Task: estimate the transition-state theory on optB88-vdW//r2SCAN+rVV10 result for the reaction O-H* + Hf(NMe2)4 → O-Hf(NMe2)3* + HNMe2 (Hf(NMe2)4 = tetrakis(dimethylamido)hafnium) at a full inhibitor layer of CF3COOH (bound by CF3COOH + OH* → C2O2F3* + H2O; 3.4 per nm²) on amorphous SiO2 with 4.1 OH per nm² (1.45 nm² cell, gas at 10 Pa) (remark: not checked against measurements; from a constrained structure, not a true saddle; one patch of a glass that a learned potential made; the slab has a lower form; with estimated vibrations).
Answer: base-10 logarithm of the per-site net rate in s⁻¹ at 150 °C, assuming no competing reactions -3.7, base-10 logarithm of the per-site net rate in s⁻¹ at 250 °C, assuming no competing reactions -4.0 and base-10 logarithm of the per-site net rate in s⁻¹ at 350 °C, assuming no competing reactions -4.2